Computed values

gaseous COCl2⁺, doublet, cation of: carbonyl chloride
functional: ωB97X-D3(BJ)
Hirshfeld charge on the C atom: 0.23 e
Hirshfeld charge on the O atom: 0.13 e
Hirshfeld charge on each Cl atom: 0.32 e
Hirshfeld spin population on the C atom: 0.01
Hirshfeld spin population on the O atom: 0.78
Hirshfeld spin population on each Cl atom: 0.10

gaseous CFClBrI⁻, doublet, anion of: bromochlorofluoroiodomethane
functional: ωB97X-D3(BJ)
Hirshfeld charge on the C atom: -0.05 e
Hirshfeld charge on the F atom: -0.11 e
Hirshfeld charge on the Cl atom: -0.13 e
Hirshfeld charge on the Br atom: -0.16 e
Hirshfeld charge on the I atom: -0.55 e
Hirshfeld spin population on the C atom: 0.39

gaseous CHFCl⁺, singlet, cation of: chlorofluoromethyl radical
functional: ωB97X-D3(BJ)
Hirshfeld charge on the C atom: 0.34 e
Hirshfeld charge on the H atom: 0.17 e
Hirshfeld charge on the F atom: 0.12 e
Hirshfeld charge on the Cl atom: 0.38 e

gaseous CClI⁻, doublet, anion of: chloroiodomethylene
functional: ωB97X-D3(BJ)
Hirshfeld charge on the C atom: -0.36 e
Hirshfeld charge on the Cl atom: -0.26 e
Hirshfeld charge on the I atom: -0.38 e
Hirshfeld spin population on the C atom: 0.81
Hirshfeld spin population on the Cl atom: 0.13
Hirshfeld spin population on the I atom: 0.07

gaseous CCl3Br⁺, doublet, in loosely held pieces, cation of: bromotrichloromethane
functional: ωB97X-D3(BJ)
Hirshfeld charge on the C atom: 0.14 e
Hirshfeld charge on each Cl atom: 0.27 e
Hirshfeld charge on the Br atom: 0.06 e
Hirshfeld spin population on the C atom: 0.00
Hirshfeld spin population on each Cl atom: 0.00
Hirshfeld spin population on the Br atom: 1.00

gaseous ClCO⁺, singlet, cation of: chloroformyl radical
functional: ωB97X-D3(BJ)
Hirshfeld charge on the C atom: 0.43 e
Hirshfeld charge on the O atom: 0.08 e
Hirshfeld charge on the Cl atom: 0.48 e

gaseous CHFI, name: fluoroiodomethyl radical
functional: ωB97X-D3(BJ)
Hirshfeld charge on the C atom: -0.03 e
Hirshfeld charge on the H atom: 0.06 e
Hirshfeld charge on the F atom: -0.07 e
Hirshfeld charge on the I atom: 0.04 e
Hirshfeld spin population on the C atom: 0.68
Hirshfeld spin population on the H atom: 0.05

gaseous CHCl2I, name: dichloroiodomethane
functional: ωB97X-D3(BJ)
Hirshfeld charge on the C atom: -0.04 e
Hirshfeld charge on the H atom: 0.07 e
Hirshfeld charge on each Cl atom: -0.03 e
Hirshfeld charge on the I atom: 0.02 e

gaseous CFBr2⁻, singlet, anion of: dibromofluoromethyl radical
functional: ωB97X-D3(BJ)
Hirshfeld charge on the C atom: -0.16 e
Hirshfeld charge on the F atom: -0.13 e
Hirshfeld charge on each Br atom: -0.35 e

gaseous CCl, name: chloromethylidyne radical
functional: ωB97X-D3(BJ)
Hirshfeld charge on the C atom: -0.09 e
Hirshfeld charge on the Cl atom: 0.09 e
Hirshfeld spin population on the C atom: 0.80
Hirshfeld spin population on the Cl atom: 0.20

gaseous C(OH)2⁺, doublet, cation of: dihydroxocarbon
functional: ωB97X-D3(BJ)
Hirshfeld charge on the C atom: 0.39 e
Hirshfeld charge on each hydroxo ligand: 0.31 e
Hirshfeld spin population on the C atom: 0.68
Hirshfeld spin population on each hydroxo ligand: 0.16

gaseous CN⁺, triplet, cation of: cyano radical
functional: ωB97X-D3(BJ)
Hirshfeld charge on the C atom: 0.68 e
Hirshfeld charge on the N atom: 0.33 e
Hirshfeld spin population on the C atom: 1.22
Hirshfeld spin population on the N atom: 0.78

gaseous CCl4, name: carbon tetrachloride
functional: ωB97X-D3(BJ)
Hirshfeld charge on the C atom: 0.04 e
Hirshfeld charge on each Cl atom: -0.01 e

gaseous HCOCl⁻, doublet, in loosely held pieces, anion of: formyl chloride
functional: ωB97X-D3(BJ)
Hirshfeld charge on the C atom: -0.03 e
Hirshfeld charge on the O atom: -0.24 e
Hirshfeld charge on the H atom: 0.05 e
Hirshfeld charge on the Cl atom: -0.78 e
Hirshfeld spin population on the C atom: 0.57
Hirshfeld spin population on the O atom: 0.28

gaseous CI3⁻, singlet, anion of: triiodomethyl radical
functional: ωB97X-D3(BJ)
Hirshfeld charge on the C atom: -0.28 e
Hirshfeld charge on each I atom: -0.24 e

gaseous CCl3I, name: trichloroiodomethane
functional: ωB97X-D3(BJ)
Hirshfeld charge on the C atom: 0.00 e
Hirshfeld charge on each Cl atom: -0.01 e
Hirshfeld charge on the I atom: 0.04 e

gaseous CH2I2⁺, doublet, rearranged, cation of: diiodomethane
functional: ωB97X-D3(BJ)
Hirshfeld charge on the C atom: -0.06 e
Hirshfeld charge on each H atom: 0.10 e
Hirshfeld charge on each I atom: 0.43 e
Hirshfeld spin population on the C atom: 0.02
Hirshfeld spin population on each H atom: 0.00
Hirshfeld spin population on each I atom: 0.49

gaseous CBr3, name: tribromomethyl radical
functional: ωB97X-D3(BJ)
Hirshfeld charge on the C atom: -0.09 e
Hirshfeld charge on each Br atom: 0.03 e
Hirshfeld spin population on the C atom: 0.61
Hirshfeld spin population on each Br atom: 0.13

gaseous CI4, name: tetraiodomethane
functional: ωB97X-D3(BJ)
Hirshfeld charge on the C atom: -0.14 e
Hirshfeld charge on each I atom: 0.04 e

gaseous CHClBrI⁺, doublet, rearranged, cation of: bromochloroiodomethane
functional: ωB97X-D3(BJ)
Hirshfeld charge on the C atom: -0.01 e
Hirshfeld charge on the H atom: 0.10 e
Hirshfeld charge on the Cl atom: 0.11 e
Hirshfeld charge on the Br atom: 0.28 e
Hirshfeld charge on the I atom: 0.52 e
Hirshfeld spin population on the C atom: 0.02

gaseous CBr3⁻, singlet, anion of: tribromomethyl radical
functional: ωB97X-D3(BJ)
Hirshfeld charge on the C atom: -0.24 e
Hirshfeld charge on each Br atom: -0.25 e

gaseous CFBr3⁺, doublet, rearranged, cation of: tribromofluoromethane
functional: ωB97X-D3(BJ)
Hirshfeld charge on the C atom: 0.09 e
Hirshfeld charge on the F atom: 0.01 e
least positive Hirshfeld charge on one Br atom: 0.18 e
most positive Hirshfeld charge on one Br atom: 0.36 e
Hirshfeld spin population on the C atom: 0.02
Hirshfeld spin population on the F atom: 0.00

gaseous CBr2I⁺, singlet, cation of: dibromoiodomethyl radical
functional: ωB97X-D3(BJ)
Hirshfeld charge on the C atom: 0.02 e
Hirshfeld charge on each Br atom: 0.29 e
Hirshfeld charge on the I atom: 0.39 e

gaseous COBr⁺, singlet, cation of: bromooxocarbon
functional: ωB97X-D3(BJ)
Hirshfeld charge on the C atom: 0.38 e
Hirshfeld charge on the O atom: 0.07 e
Hirshfeld charge on the Br atom: 0.54 e

gaseous CHI2⁺, singlet, cation of: diiodomethyl radical
functional: ωB97X-D3(BJ)
Hirshfeld charge on the C atom: 0.01 e
Hirshfeld charge on the H atom: 0.12 e
Hirshfeld charge on each I atom: 0.44 e

gaseous CBrI⁻, doublet, anion of: bromoiodomethylene
functional: ωB97X-D3(BJ)
Hirshfeld charge on the C atom: -0.36 e
Hirshfeld charge on the Br atom: -0.29 e
Hirshfeld charge on the I atom: -0.35 e
Hirshfeld spin population on the C atom: 0.82
Hirshfeld spin population on the Br atom: 0.10
Hirshfeld spin population on the I atom: 0.08

gaseous COBr2⁺, doublet, in loosely held pieces, cation of: carbonyl bromide
functional: ωB97X-D3(BJ)
Hirshfeld charge on the C atom: 0.34 e
Hirshfeld charge on the O atom: 0.06 e
least positive Hirshfeld charge on one Br atom: 0.08 e
most positive Hirshfeld charge on one Br atom: 0.51 e
Hirshfeld spin population on the C atom: 0.00
Hirshfeld spin population on the O atom: 0.00

gaseous CHF2⁻, singlet, anion of: difluoromethyl radical
functional: ωB97X-D3(BJ)
Hirshfeld charge on the C atom: -0.39 e
Hirshfeld charge on the H atom: -0.06 e
Hirshfeld charge on each F atom: -0.28 e

gaseous CHFI⁻, singlet, anion of: fluoroiodomethyl radical
functional: ωB97X-D3(BJ)
Hirshfeld charge on the C atom: -0.30 e
Hirshfeld charge on the H atom: -0.03 e
Hirshfeld charge on the F atom: -0.20 e
Hirshfeld charge on the I atom: -0.48 e

gaseous CFBrI2⁻, doublet, anion of: bromofluorodiiodomethane
functional: ωB97X-D3(BJ)
Hirshfeld charge on the C atom: -0.07 e
Hirshfeld charge on the F atom: -0.10 e
Hirshfeld charge on the Br atom: -0.16 e
least positive Hirshfeld charge on one I atom: -0.48 e
most positive Hirshfeld charge on one I atom: -0.19 e
Hirshfeld spin population on the C atom: 0.30

gaseous CFI3, name: fluorotriiodomethane
functional: ωB97X-D3(BJ)
Hirshfeld charge on the C atom: -0.03 e
Hirshfeld charge on the F atom: -0.07 e
Hirshfeld charge on each I atom: 0.03 e

gaseous CF3⁻, singlet, anion of: trifluoromethyl radical
functional: ωB97X-D3(BJ)
Hirshfeld charge on the C atom: -0.25 e
Hirshfeld charge on each F atom: -0.25 e